DFT results

amorphous SiO₂ with 4.1 OH/nm², reaction C5H9O2* + H2O → tBuCOOH + OH* at a full inhibitor layer of pivalic acid (bound by tBuCOOH + OH* → C5H9O2* + H2O; 2.8 per nm²), 1.45 nm² slab cell, gas phase at 10 Pa / transition-state theory on ωB97M-V//r2SCAN+rVV10 (remark: r2SCAN+rVV10 missed its lab check on layers' densities and losses; one patch of a glass that a learned potential made; the slab has a lower form) / −k_B d ln k_des/d(1/T) of the gaseous product at 250 °C: 0.57 eV / lg(k_des/s⁻¹) for gaseous product desorption, T = 250 °C: 11.1
amorphous Al₂O₃ with 7.2 OH/nm², reaction C4H7O2* + H* → nPrCOOH at a full inhibitor layer of butanoic acid (bound by nPrCOOH + OH* → C4H7O2* + H2O; 4.5 per nm²), A = 1.11 nm² per cell / transition-state theory on optB88-vdW//r2SCAN+rVV10 (remark: r2SCAN+rVV10 missed its lab check on layers' densities and losses; one patch of a glass that a learned potential made; other bonds change too; the slab has a lower form) / −k_B d ln k_des/d(1/T) of the gaseous product at 250 °C: 1.57 eV / lg(k_des/s⁻¹) for gaseous product desorption, T = 250 °C: 3.8
amorphous TiO2 with 4.1 OH per nm², reaction O-H* + Ru(EtCp)2 → O-Ru(EtCp)* + EtCpH (Ru(EtCp)2 = bis(ethylcyclopentadienyl)ruthenium) at a full inhibitor layer of acetic acid (bound by AcOH + OH* → C2H3O2* + H2O; 4.1 per nm²), less one molecule per cell,, 1.46 nm² cell, gas at 10 Pa / transition-state theory on optB88-vdW//r2SCAN+rVV10 (remark: not checked against measurements; one patch of a glass that a learned potential made; the separated products may be too high; with estimated vibrations) / −k_B d ln k_des/d(1/T) of the gaseous product at 250 °C: 1.97 eV / lg(k_des/s⁻¹) for gaseous product desorption, T = 250 °C: -0.7
amorphous HfO₂ with 6.7 OH/nm², reaction [C2H3O2]* + Ru(tmm)(CO)3 → [C2H3O2]Ru(tmm)(CO)2* + CO (Ru(tmm)(CO)3 = tricarbonyl(trimethylenemethane)ruthenium) at a full inhibitor layer of acetic acid (bound by AcOH + OH* → C2H3O2* + H2O; 6.7 per nm²), 1.19 nm² slab cell, gas phase at 10 Pa / transition-state theory on ωB97M-V//r2SCAN+rVV10 (remark: not checked against measurements; one patch of a glass that a learned potential made; with estimated vibrations) / −k_B d ln k_des/d(1/T) of the gaseous product at 250 °C: 0.23 eV / lg(k_des/s⁻¹) for gaseous product desorption, T = 250 °C: 11.6